DFT results

formula; theory; remark; result
GaTi/a-ZrO2 interface; r2SCAN meta-GGA; "a learned potential made the glass; this method failed a lab check: effective work function on HfO₂"; effective work function of the metal on the dielectric 3.96 eV
AlAu/a-Al2O3 interface; r2SCAN meta-GGA; "a learned potential made the glass; this method failed a lab check: effective work function on HfO₂"; effective work function of the metal on the dielectric 4.05 eV
HfLa on amorphous SiO2; r2SCAN meta-GGA; a learned potential made the glass; "effective work function of the metal on the dielectric 3.09 eV; electrode work function (WF) after interface cleavage 2.69 eV; unrelaxed work of separation 2.71 J/m^2"
AlCr on amorphous HfSiO4; r2SCAN meta-GGA; "a learned potential made the glass; this method failed a lab check: effective work function on HfO₂"; effective work function of the metal on the dielectric 3.88 eV